Computed values

RbCrVCl6 (P-31c) (+0.5% biaxial strain in the (0001) plane) was studied in WC, where its largest atomic spin magnetic moment equals 3.017 μ_B. Within PBEsol+D3, tetragonal Hg₃S₂Se (I4̄m2, tetragonal) (remark: doubtful: it includes the strain energy of another functional's geometry) is found to have a relative energy vs. the P4̄m2 ordering with 22% heteroatomic pairs of 0.868 meV per atom. Within GGA-PBEsol, BaGeBr6 (Fm-3m) is found to have a bulk modulus B0 of 19 GPa. Within LDA, HfCoAl5 (P4/mmm) is found to have a D(E) averaged from about 0.2 eV below to about 0.2 eV above EF of 0.339 states/eV per atom. A 2D sheet of ScTeCl was studied in HSE (remark: doubtful), where its electron affinity (EA) equals 4.08 eV. tetragonal Fe₅Ir₄ (I4/mmm, tetragonal) (sheared by +1.2% between the [110] and [001] axes) was studied in GGA-PBEsol (remark: not the ground state), where its net spin moment equals 0.85 μ_B/atom. tetragonal Fr₂NaLiS₂ (P4̄m2, tetragonal) was studied in HSE, where its conduction-band effective mass equals 0.25 m₀. Within LDA, Sc3CoPt2 (P4/mmm) (at 8 GPa) is found to have a D(E) averaged from about 0.2 eV below to about 0.2 eV above EF of 0.647 states/eV per atom. cubic TaFe (Pm3̄m, cubic) (two-up, two-down spin sequence) was studied in r²SCAN (remark: doubtful), where its relative energy ΔE (FM start = 0) equals 78.20 meV per Fe atom. MnAl (Pm-3m) (-0.75% uniaxial strain along [111]) was studied in PBEsol+SOC, where its calculated bandgap energy equals 0.00 eV. Within MACE-MPA-0 (machine-learned potential), trigonal RbMnVF₆ (P312, trigonal) is found to have a lowest zone-center optical phonon frequency (negative if imaginary) of 67.78 cm-1. Within LDA, monoclinic dibarium silicate (P2₁/m, monoclinic) (-1.2% biaxial strain parallel to (100)) is found to have a conduction-band effective mass of 0.45 m₀. cubic Au₃Si (Pm3̄m, cubic) was studied in rev-vdW-DF2, where its bulk modulus B0 equals 130 GPa. Within TPSS, trigonal ReTi₂S₂Se₄ (P3m1, trigonal) is found to have a calculated bandgap energy of 0.00 eV. trigonal CsGeBiI₆ (P312, trigonal) was studied in HSE (remark: without LO-TO splitting), where its ω_max(Γ) equals 147 cm-1. WCo2Al (Fm-3m) was studied in LDA, where its mean atomic volume equals 12.0 Å^3/atom. Ca2FeIr4Ge3 (P-4m2) was studied in LDA, where its D(E) averaged from about 0.2 eV below to about 0.2 eV above EF equals 0.600 states/eV per atom, its spin polarization ratio near the Fermi energy equals -32.70 % and its largest atomic spin magnetic moment equals 2.785 μ_B. Within r²SCAN, Sc6Bi2SbTe3 (C2/m) (-3% biaxial strain in the (001) plane) is found to have a mean atomic volume of 25.3 Å^3/atom. Within PET-OMat-S (machine-learned potential), monoclinic WSnPt₂S₈ (C2/m, monoclinic) is found to have a bulk modulus B0 of 42 GPa. rhombohedral PbCd₄Se₅ (R3m, rhombohedral) was studied in r²SCAN, where its conduction-band effective mass equals 0.20 m₀. monoclinic NiAg₂Sn₄ (C2/m, monoclinic) was studied in r²SCAN, where its D(E) averaged from about 0.2 eV below to about 0.2 eV above EF equals 0.356 states/eV per atom, its Hill-averaged shear modulus GH equals 31.54 GPa, its polycrystalline Young's modulus (Hill) equals 83.05 GPa, its ν (Hill average) equals 0.317, its polycrystalline longitudinal sound velocity equals 3.768 km/s and its polycrystalline transverse sound velocity equals 1.952 km/s. Within GGA-PBEsol, MgCu5S5Se (P3m1) (-1.5% biaxial strain in the (0001) plane) is found to have a D(E) averaged from about 0.4 eV below to about 0.4 eV above EF of 0.647 states/eV per atom, a strain energy per atom of 2.832 meV per atom and a half-trace of the in-plane stress tensor (compression negative) of -1.665 GPa. Within MN12-SX, cubic wolfram (Fd3̄m, cubic) (+0.75% biaxial strain parallel to (001)) is found to have a D(E) averaged from about 0.2 eV below to about 0.2 eV above EF of 0.860 states/eV per atom. NbV2Ge2Si4 (Fmm2) was studied in PET-OMAD-S (machine-learned potential), where its mean atomic volume equals 13.8 Å^3/atom. Within r²SCAN, Cu3Al5 (C2/m) (at 4 GPa) is found to have a longest center-to-vertex distance in the Cu coordination polyhedron of 2.765 Å and a relative change in volume ΔV/V0 of -3.227 %. tetragonal NbCo₂Fe (P4/mmm, tetragonal) was studied in GGA-PBEsol (remark: not the ground state), where its heat of formation equals -0.04 eV/atom. Experimentally, unstrained CuFeS2 (phase not stated) has a density of 4.2 g/cm³ (tetragonal). CuFeS2 (I-4) (+4.5% uniaxial strain along [001]) was studied in GGA-PBEsol, where its length of lattice vector a equals 5.056 Å, its lattice parameter c equals 10.65 Å, its D_calc equals 4.478 g/cm³, its mean distance to the closest neighbouring atom equals 2.213 Å, its minimum distance from S to its nearest neighbors equals 2.198 Å and its longest center-to-vertex distance in the S coordination polyhedron equals 2.260 Å. TaAsP (P2/c) (+0.8% uniaxial strain along [010]) was studied in PET-MAD-S 1.6 (machine-learned potential), where its mean atomic volume equals 17.1 Å^3/atom. Cr3Si-type Mo₃Al (+2.25% biaxial strain parallel to (111)) was studied in EAM (force field), where its mean atomic volume equals 16.8 Å^3/atom. Within GGA-PBEsol, Ti3MoRu3Co (P4mm) is found to have a Hill-averaged shear modulus GH of 92.10 GPa, a polycrystalline Young's modulus (Hill) of 244.1 GPa, an elastic tensor component C11 of 367.0 GPa, an elastic tensor component C12 of 120.9 GPa, an elastic tensor component C13 of 197.0 GPa and an elastic tensor component C33 of 332.7 GPa. cubic titanium(III) nitride (F4̄3m, cubic) was studied in SCAN+rVV10, where its D(E) averaged from about 0.4 eV below to about 0.4 eV above EF equals 0.394 states/eV per atom and its relative energy E_rel vs. the WC-type polymorph equals -10.50 meV per atom. Within mBEEF, T′-La2CuO4 (I4/mmm) (+3.6% shear strain between [001] and [110]) is found to have a calculated bandgap energy of 0.00 eV.